Li2SrSnSe4 (I-42m), (100) surface, 3.5 Å thick by PBEsol+D3(BJ) -> computed VBM–CBM gap 2.02 eV
Rb4AlInGa4 (Imm2) by DFT-r2SCAN -> formation energy per atom -0.19 eV per atom
Cs4Ca2Cl4IBr3 (Amm2) by DFT-PBEsol -> electron effective mass 0.36 m_e
PtCu8 (I4/mmm), neutral C_{i} center, copper-rich, 27 atoms/cell by DFT-r2SCAN -> formation enthalpy 2.77 eV
GaPSe4 (P-1) by SCAN+rVV10 -> computed largest gap near EF 1.208 eV, computed occupied-unoccupied gap 1.208 eV
Cd2Zn3STe4 (R3m) by DFT-PBEsol -> formation energy per atom -0.40 eV per atom
PuOCl (P4/nmm), (100) surface, 5.9 Å film by DFT-PBEsol -> surface energy 0.83 J m⁻²
La8Ir3RhAu3 (R-3m), neutral La vacancy (6-fold site), 30-atom cell by DFT-r2SCAN -> mean radial displacement of the defect's first coordination shell (positive outward) -0.744 Å, greatest distance moved by any host atom 1.042 Å
Na2NiSe2 (Cmc21) by MACE-MPA-0 (machine-learned potential) -> elastic Debye temperature θD 206.8 K
InBi4Te7 (P-3m1), neutral Va_{Bi} center (site 1 of 2), 36-site supercell, all Δμ = 0 relative to the elemental phases by HSE06+D3(BJ) (remark: doubtful: it includes the strain energy of another functional's geometry) -> formation enthalpy 1.09 eV
In2Al2NP3 (P3m1), (11-20) surface, 7.7 Å thick by HSE12s -> computed VBM–CBM gap 1.91 eV
TiNiCu2, slab model of the (001) surface, ~10 Å thick ({001} of the parent tetragonal lattice) by DFT-HSE06 -> DOS near EF (about ±0.2 eV) 0.398 states/eV per atom
CoNi2Ga3 (P4/mmm), (101) surface, 10.7 Å thick by optPBE-vdW -> DOS near EF (about ±0.2 eV) 0.559 states/eV per atom
Pd2In (C2/m), (110) surface, 7.4 Å thick by DFT-PBEsol -> DOS near EF (about ±0.2 eV) 0.504 states/eV per atom
HfZr2S3Se3 (R3), ultrathin sheet, number of layers: 1 by rVV10 -> cleavage energy Ecl 0.38 J m⁻²
Ag3O (P-31m) by MACE-MPA-0 (machine-learned potential) -> formation energy per atom -0.09 eV per atom